## H_O in a-InGaZnO4 (cooling rate 270 K/ps), mean over sites
HSE06 (relaxed in HSE06) + transition-state theory with r2SCAN prefactors results
remark: a learned potential made the glass; not checked against measurements; in r2SCAN it would probably ionise first at some sites
log10 of the hop rate (s⁻¹) for the lowest-barrier H jump between metal atoms, charge state +1, 100 °C: -5.9
log10 of the hop rate (s⁻¹) for the lowest-barrier H jump between metal atoms, charge state +1, 250 °C: -0.3
log10 of the hop rate (s⁻¹) for the lowest-barrier H jump between metal atoms, charge state +1, 400 °C: 2.8

## clean W(110), reaction MoCp2H2 → C10H11Mo* + H* (by C-H scission; MoCp2H2 = bis(cyclopentadienyl)dihydridomolybdenum) at a full inhibitor layer of acetylacetone (enol) (bound by Hacac → C5H7O2* + ½ H2; 2.7 per nm²), 1.48 nm² cell
rev-vdW-DF2//r2SCAN+rVV10 results
remark: not checked against measurements; the inhibitors move aside, over an unknown barrier
E_TS relative to the separated reactants: 2.22 eV
activation barrier from the adsorbed state: 2.70 eV
energy of the adsorbed products relative to the separated reactants: 1.60 eV

## SiH3I adspecies on the Si termination of NbSi2(10-12)
r2SCAN+rVV10//rev-vdW-DF2 results
remark: the same calculation in rev-vdW-DF2 missed its lab check on binding energies; some starts fell apart, so it may be short-lived
harmonic Gibbs free energy of adsorption at 10 Pa and 200 °C: 0.64 eV
harmonic Gibbs free energy of adsorption at 10 Pa and 300 °C: 0.86 eV
harmonic Gibbs free energy of adsorption at 10 Pa and 400 °C: 1.09 eV

## freestanding anatase (I41/amd) TiO2 (112) slab with 6 cation layers, at -2% biaxial strain, bare
r2SCAN+rVV10 results
remark: not checked against measurements
average bond length in cation layer 1 from the surface (averaged over both surfaces): 1.852 angstrom
average bond length in cation layer 2 from the surface (averaged over both surfaces): 1.930 angstrom
average bond length in cation layer 3 from the surface (averaged over both surfaces): 1.935 angstrom